Calculations on a neutral H vacancy in δ-titanium dihydride (No. 225) (supercell size: 48 atoms, chemical potential limit: H-rich) with PET-OMat-S (machine-learned potential) yield a formation energy E<sub>f</sub> of 0.80 eV. Calculations on the (010) surface of Ga2Al3P2As3 (Cm) (4.0 Å film) with HSE06@PBE yield an EA of 3.43 eV. With PET-MAD-S 1.6 (machine-learned potential), we obtain for hexagonal Ti<sub>12</sub>In<sub>2</sub>GaSn (No. 187) a shear modulus (VRH average) of 48.81 GPa, a modulus of elasticity (Hill average) of 128.6 GPa, a C11 of 181.2 GPa, a C12 of 107.2 GPa, a C13 of 64.79 GPa and a C33 of 218.3 GPa. Calculations on the (11-20) facet of trigonal MgIn<sub>2</sub>HfO<sub>6</sub> (No. 164) (7.0-Å-thick slab) with r2SCAN meta-GGA yield a γ<sub>surf</sub> of 0.91 J m⁻². With r2SCAN+rVV10, we obtain for the (001) facet of rock-salt titanium monocarbide (10.7-Å-thick slab) an average DOS within approximately ±0.2 eV of the Fermi level of 0.133 states/eV per atom. With DFT (PBEsol), we obtain for AgI (Fm-3m) a length of lattice vector a of 5.985 angstrom. Calculations on the (110) surface of half-Heusler YAuSn (F-43m) (4.7 Å film) with DFT (PBEsol) yield an EA of 3.53 eV. With MEAM (force field), we obtain for the (010) surface of Fe5Co (Cmmm) (6.0 Å film) a γ<sub>surf</sub> of 2.37 J m⁻².